Computed values

PBE+U linear response predicts that Ca2CuO3 (Pmmm, no. 47) (transition: Néel) has a Curie-Weiss temperature from linear response of -296 K, a width of the magnon spectrum calculated by linear response of 464 meV and a spin-wave velocity (linear response) of 204.6 km s⁻¹.

r²SCAN linear response predicts that PbFe2Se4 (I422, no. 97) (transition: Néel) has a Curie-Weiss temperature from linear response of -1915 K, a width of the magnon spectrum calculated by linear response of 214 meV and a spin-wave velocity (linear response) of 104.9 km s⁻¹.

r²SCAN linear response gives Ba2CrRuO6 (P63mc, no. 186) (transition: Curie) a Curie-Weiss temperature from linear response of -990 K and a width of the magnon spectrum calculated by linear response of 216 meV.

r²SCAN linear response gives BaCrRuH6 (Cc, no. 9) (transition: Néel) a Curie-Weiss temperature from linear response of -160 K, a width of the magnon spectrum calculated by linear response of 20 meV and a spin-wave velocity (linear response) of 12.0 km s⁻¹.

r²SCAN linear response predicts that RbFeF4 (P4/mmm, no. 123) (transition: Néel) has a Curie-Weiss temperature from linear response of -506 K, a width of the magnon spectrum calculated by linear response of 59 meV and a spin-wave velocity (linear response) of 24.5 km s⁻¹.

r²SCAN linear response predicts that BaFe2Se4 (I4/m, no. 87) (transition: Néel) has a Curie-Weiss temperature from linear response of -2184 K, a width of the magnon spectrum calculated by linear response of 235 meV and a spin-wave velocity (linear response) of 103.5 km s⁻¹.

r²SCAN linear response gives Mn5Fe2S8 (P-42m, no. 111) (transition: Curie) a Curie-Weiss temperature from linear response of -1286 K.

r²SCAN linear response gives SrMn2Sb2 (P-3m1, no. 164) a Curie-Weiss temperature from linear response of -1174 K.

r²SCAN linear response predicts that CsMn4As3 (P4/mmm, no. 123) has a Curie-Weiss temperature from linear response of -2461 K.

PBE linear response predicts that Fe2RhSi (F-43m) (transition: Curie) has a Curie-Weiss temperature from linear response of 1055 K, a width of the magnon spectrum calculated by linear response of 626 meV and a magnon stiffness (linear response) of 509 meV Å².

r²SCAN linear response gives PdVF7 (P-1, no. 2) a Curie-Weiss temperature from linear response of -340 K.

the spins' linear response (PBE+U, then mean field) gives LiGdPb6 (Fm-3m, no. 225) (transition: Néel) a Curie-Weiss temperature from linear response of -78 K.

r²SCAN linear response predicts that Li2FeCrS4 (P2/m, no. 10) (transition: Néel) has a Curie-Weiss temperature from linear response of -441 K.

r²SCAN linear response predicts that Sr2VTcO6 (Cmmm, no. 65) (transition: Curie) has a Curie-Weiss temperature from linear response of -810 K.

PBE linear response gives MnRuAs (P-62m, no. 189) (transition: Curie) a Curie-Weiss temperature from linear response of 472 K.

r²SCAN linear response gives TlPdBr3 (Cmcm, no. 63) (transition: Néel) a Curie-Weiss temperature from linear response of -250 K, a width of the magnon spectrum calculated by linear response of 178 meV and a spin-wave velocity (linear response) of 97.6 km s⁻¹.